Simulation summary

crystal; space group; method; remark; ΔEf [eV/atom]
PtAuPb2; Pmma; PET-OMAD-S (machine-learned potential); -; -0.10
W2Mo2Se3Te5; P3m1; rVV10; doubtful: it includes the strain energy of another functional's geometry; -0.17
Ba5SrLa2Sn8; I4/mmm; MS-B86bl; doubtful: it includes the strain energy of another functional's geometry; -0.64
SrLaInO4; I4mm; DFT (PBEsol); -; -2.55
SnPd3Te2Se6; P1; PET-OMAD-S (machine-learned potential); -; -0.32
URe2; Fd-3m; r2SCAN meta-GGA; doubtful; 0.05
Lu4AuCu2Ga; R-3m; vdW-DF; doubtful: it includes the strain energy of another functional's geometry; -0.48
Ru4Pt3; I4/mmm; PET-OMat-S (machine-learned potential); -; -0.02
Zr2WMoS8; Pmm2; r²SCAN-L; doubtful: it includes the strain energy of another functional's geometry; -1.13
Mg6TiS8; Fm-3m; r2SCAN meta-GGA; -; -1.64
La2InTe; R-3m; HSE06 hybrid DFT; -; -1.16
ZrNb2WC4; C2/m; SevenNet-l3i5 (machine-learned potential); -; -0.44